Calculated properties

Calculations on a bilayer of BiTeBr (Br-Bi-Te from the bottom) on BiTeBr (Te-Bi-Br from the bottom) with its upper layer shifted 1/6 of the cell's long diagonal from AbC CaB stacking (stacking letters run upward from the bottom, anion sites capitalized, AbC AbC falls at 1/3) with r²SCAN+rVV10 (remark: not checked against measurements) yield an energy relative to AbC AbC stacking of 51.52 meV per unit cell and an interlayer spacing between the facing atomic planes of 3.468 Å.

With rev-vdW-DF2, we obtain for solid Zr2(hmds)2(NMe2)4Cl2 (molecular solid, space group: C2/c, formula units per primitive cell: 2) a mean Zr-Cl bond length of 2.690 Å, a mean Zr-N bond length of 2.062 Å, a shortest intermolecular C-H contact of 2.79 Å, a shortest intermolecular H-H contact of 2.25 Å and a shortest intermolecular C-C contact of 3.67 Å.

With r2SCAN, we obtain for an O atom (bonded to 2 In and 2 Zn; 2.91 Å from the defect) at an O vacancy holding one H (charge +1; as H on metal; the missing O was bonded to 1 In and 3 Zn; nearest metals Zn at 1.7 Å, Zn at 2.2 Å, In at 2.2 Å, Zn at 2.5 Å and Zn at 3.2 Å) in amorphous oxide of In and Zn in the atomic ratio 1:3 (remark: not checked against measurements; a learned potential made the glass; without the cell's charged background, about 0.2 eV higher per unit of positive charge; with the core hole its sign may differ) an initial-state O 1s binding-energy shift (relative to its element's mean in the defect-free film) of -0.21 eV and an initial-state O 1s binding-energy shift (relative to the same atom without the defect) of -0.20 eV.

With rev-vdW-DF2//r²SCAN+rVV10, we obtain for the reaction I* + H* → HI(g) (recombinative desorption) at facing atoms of two dimer rows (Ge-I and Sn-H) on otherwise clean Ge(001)-2×1 (2.56 nm² cell) (remark: r2SCAN+rVV10 missed its lab check on barriers; no saddle was found) an activation barrier of 1.29 eV.

With HSE06, we obtain for interstitial hydrogen close to the interface of o-HfO$_{2}$(100) with amorphous SiO$_{2}$ (3.5 Å from interface 1 on the orthorhombic HfO$_{2}$ side, q = +1: bonded to 1 O, q = -1: bonded to 3 Hf) (remark: one site in one model; the H stays a proton, with its electrons on the stack's own atoms) a net spin moment (charge state 0) of 1 μB, a length of the H atom's shortest bond, to O (charge state 0) of 1.044 Å, an intrinsic atomic orbital (IAO) charge of the H atom (charge state 0) of 0.24 e and a largest Hirshfeld spin of one atom, on Hf (charge state 0) of 0.19 μB.

With r²SCAN+rVV10, we obtain for the band of the rock of CH3 bonded to Si (mixed with the antisymmetric Si-C stretch of CH3 bonded to Si; the 3rd highest in wavenumber of 3 such; one mode per cell) at the reacting site after the step O-H* + SiMe3(OMe) → O-SiMe2(OMe)* + CH4 on SiO$_{2}$ (amorphous, surface OH: 4.1 nm⁻²) (lateral cell size 1.5 nm²) (remark: such values missed their lab check in r2SCAN+rVV10; one small patch, and a learned potential made the glass; the product may have lower forms) a harmonic wavenumber of 693 cm-1 and a harmonic wavenumber with D in place of H of 554 cm-1.

Calculations on (Ca, W):HfO$_{2}$, antipolar orthorhombic Pbca, Ca/(all cations) = 6.25%, W/(all cations) = 6.25% (zero stress, one Hf$_{28}$Ca$_{2}$W$_{2}$O$_{64}$ special quasirandom structure (SQS)) with LDA (remark: not checked against measurements) yield a shortest edge of the pseudocubic cell of 4.957 Å, a middle edge of the pseudocubic cell of 5.012 Å and a longest edge of the pseudocubic cell of 5.175 Å.

Calculations on an O atom (in C5H14NOSn; bonded to H and Sn, and to Zn of the surface; donating an H bond to O) of the adsorbed product of the step O-Sn(iPr)(NMe2)2* + H2O → O-Sn(iPr)(NMe2)(OH)* + HNMe2 (earlier: Sn(iPr)(NMe2)3 binds at O-H and loses NMe2 as HNMe2) on hydroxyl-terminated wurtzite ZnO(0001) with bridging OH at a surface density of 5.6 nm⁻² (coverage = 0.92/nm2) with PBEsol ΔSCF on r²SCAN+rVV10 geometries (remark: its lab check passed, but had no case like this; the slab has an unscreened polarization field; the slab's own field lowers the top's lines by roughly 0.2 eV against the substrate's; the product may have lower forms) yield a core-level O 1s binding energy (from the vacuum level of the adsorbate-free surface, calibrated to one measured line) of 534.53 eV and a core-level O 1s binding-energy shift (relative to the substrate's own line) of 1.01 eV.

With r2SCAN, we obtain for an O atom (bonded to 3 Ga; 3.71 Å from the defect) at an O vacancy (charge +2; the missing O was bonded to 3 Ga; nearest metals Ga at 1.9 Å, Ga at 2.1 Å, Ga at 2.4 Å, Ga at 3.5 Å and Ga at 3.5 Å) in amorphous form of Ga$_{2}$O$_{3}$ (remark: such values missed their lab check; a learned potential made the glass) a quadrupole coupling C_Q of ¹⁷O of 5.61 MHz and a field-gradient asymmetry η of 0.05.

With r2SCAN, we obtain for zinc at the indium position paired with fluorine at the oxygen position in bixbyite In$_{2}$O$_{3}$ (space group Ia$\bar{3}$) (lowest-energy configuration for each charge state) (remark: not checked against measurements) a relaxation volume (charge +1, Fermi level at the valence band top) of -3.4 Å³ and a relaxation volume (charge +1, Fermi level at the conduction band bottom) of 2.0 Å³.

Calculations on the band of the skeletal bend at CH bonded to two C and Ir (mixed with the symmetric Ir-C stretch of CH bonded to two C and Ir; the 4th highest in wavenumber of 4 such; 2 modes per cell) at the reacting site after the step RuCp2 → Ru(C5H5)* + C5H5* on adsorbate-free Ir(111) (lateral cell size 1.0 nm²) with r²SCAN+rVV10 (remark: such values missed their lab check in r2SCAN+rVV10; the product may have lower forms) yield a harmonic wavenumber (intensity-weighted mean) of 426 cm-1 and a harmonic wavenumber with D in place of H of 410 cm-1.

With RPBE//r²SCAN+rVV10, we obtain for the reaction Zn* + 2 F* + 2 iPrOH(g) → Zn vacancy + Zn(OiPr)2(g) + 2 HF(g) at a top Zn atom (originally bonded to 5 F) on ZnF$_{2}$(110) surface (lateral cell area of 1.65 nm²) (remark: r2SCAN+rVV10 missed its lab check on which materials etch) an overall reaction energy per atom removed of 2.66 eV.

With r2SCAN, we obtain for an O atom (bonded to 2 Ga and 1 Zn at 1.86 to 2.09 Å) in amorphous Ga-Zn oxide (Ga:Zn = 2:1) (defect-free, quenched sample 3) (remark: such values missed their lab check; a learned potential made the glass) a quadrupole coupling C_Q of ¹⁷O of 4.88 MHz and a field-gradient asymmetry η of 0.41.

Calculations on CH$_{3}$O adsorbed on Ru(10$\bar{1}$5) with an O precoverage of 8.9 nm⁻² (simulation cell of 1.35 nm² in the surface plane) with rev-vdW-DF2 (remark: the layer rearranges into a higher form than its reference, and a lower one may exist; the search may have missed a lower arrangement of the layer) yield a shortest bond from adsorbate O to surface Ru of 2.05 Å, a C-H bond length within the adsorbate of 1.10 Å and a C-O bond length within the adsorbate of 1.44 Å.

Calculations on an O atom (bonded to 1 Si at 1.67 Å and 2 Hf at 2.13 to 2.24 Å; bonded to the added Si; 4.4 Å into the monoclinic HfO2(001) from the electrode's outer plane) at Si on Hf's site (2.9 Å into the monoclinic HfO2(001) from the electrode's outer plane) in a stack of monoclinic HfO2(001) between Ti3AlC(001) electrodes with LAK ΔSCF on r²SCAN geometries (remark: atoms' shifts narrowly missed their lab check; one small model of the interface; the stack's own moments are left out) yield a core-level O 1s binding-energy shift (relative to the same atom without the defect) of 1.24 eV.

Calculations on the reaction AsH2C(CH3)3(g) + Cl* → AsHC(CH3)3* + HCl(g) (exchange with a surface group; the molecule's H atom bonds to the surface group's Cl atom, and the rest of the molecule stays on the surface) at a surface Ga atom on otherwise clean GaP(001)-(2×4) with mixed dimers (H* on a neighboring P, 2.36 nm² periodic cell) with rev-vdW-DF2//r²SCAN+rVV10 (remark: not checked against measurements; the barrier may be largely the molecule's release from another site) yield an activation barrier (from the adsorbed state) of 1.01 eV, a transition-state energy (relative to the separated reactants) of 0.10 eV, a reverse barrier (from the adsorbed products) of 0.16 eV and an overall barrier (largest rise from any state to a later one, desorption included) of 1.24 eV.

With r2SCAN, we obtain for interstitial beryllium diffusion in rutile GeO$_{2}$ (path: the lowest for long-range travel along one line, charge +2) (remark: not checked against measurements) a migration barrier of 0.65 eV, a migration volume (positive if pressure raises the barrier) of 0.7 Å³, a slope of the migration barrier with tensile biaxial strain in the (001) plane of -57 meV/%, a slope of the migration barrier with tensile strain under uniaxial stress along [100] (minimum over orientations) of -26 meV/% and a slope of the migration barrier with tensile strain under uniaxial stress along [100] (maximum over orientations) of -4 meV/%.

Calculations on the aqueous conversion of [SiO(C7H4O3)(OH)2]²⁻ (tetrahedral, singlet, ligand bound by 1 phenolic O) to [Si(C7H4O3)(OH)4]²⁻ (trigonal bipyramidal, singlet, ligand bound by 1 phenolic O) (balanced by liquid water; ligand, in any protonation state: salicylate) with ωB97M-V/SMD//B3LYP-D4 with 12 explicit outer waters and a learned potential's vibrations (remark: not checked against measurements; unsure by about 10 kJ/mol) yield a standard Gibbs energy change at 25 °C of 7.0 kJ/mol.

With r2SCAN, we obtain for potassium at the aluminum position in AlN (net magnetization 0 μB (q = 0), 1 μB (q = -1)) (remark: the spin is unsure; may be a broken-symmetry spin state) a mass-weighted displacement ΔQ between the charge states (0/-1) of 1.79 amu^½ Å and a largest displacement of an atom between the charge states (0/-1) of 0.19 Å.

With DD-PBE0 on HSE06 geometries, we obtain for Mn on Ti's site in tetragonal SrTiO3 (space group I4/mcm) (charge 0, spin 3/2, about C1 symmetry, nucleus: O with 1 Ti at 1.91 Å, 1 Mn at 1.96 Å and 3 Sr at 2.68 to 2.77 Å, 1.96 Å from the atom with the most spin) (remark: some of the distortion may be the host's own; its structure isn't quite that of the measured centre) an isotropic ¹⁷O hyperfine coupling a of 0.59 MHz, an axial ¹⁷O hyperfine coupling b (A∥ = a + 2b) of 1.68 MHz, a quadrupole coupling eQVzz/h of ¹⁷O of -3.45 MHz and a net spin on the atom (in its Voronoi cell) of 0.011 electrons.

With r2SCAN, we obtain for CdTe (space group F-43m) (in tension along [221], other stresses relaxed) a Young's modulus (at small strain) of 46 GPa.

With PBEsol, we obtain for O diffusion along the coincidence interface of Ru(0001) with Al-terminated α-Al2O3(0001) (matched at 3:1 surface cells, rotated by 30°, Al2O3 strained by -1.6% and -1.6%) (remark: the same calculation in r2SCAN missed its lab check; an idealized interface; some host atoms leave their sites in the lowest form; the cell's two interfaces act on each other across the thin layer) an energy of the interstitial O above the most stable state of O there of 0.00 eV.

Calculations on lone cadmium adatom on suspended monolayer 1H-MoSe$_{2}$ with one oxygen dopant replacing an Se atom of the upper face with rev-vdW-DF2 on r²SCAN+rVV10 geometries (remark: not checked against measurements) yield a barrier to pass through the sheet from where it lands (from above) of 5.26 eV and a barrier to pass through the sheet from where it lands (from below) of 5.08 eV.

Calculations on hafnium at the yttrium position paired with calcium at the yttrium position in cubic Y$_{2}$O$_{3}$ (space group Ia$\bar{3}$) (charge +1, spin 1/2, on the Y site with 6 O at a mean 2.28 Å and the Y site with 6 O at a mean 2.28 Å, about C1 symmetry, nucleus: Ca with 6 O at 2.34 to 2.51 Å, part of the defect, 2.51 Å from the atom with the most spin) with HSE06 (remark: the isotropic part lacks core polarization) yield a principal ⁴³Ca hyperfine value (smallest in size) of -0.39 MHz, a principal ⁴³Ca hyperfine value (middle in size) of 1.21 MHz and a principal ⁴³Ca hyperfine value (largest in size) of 1.30 MHz.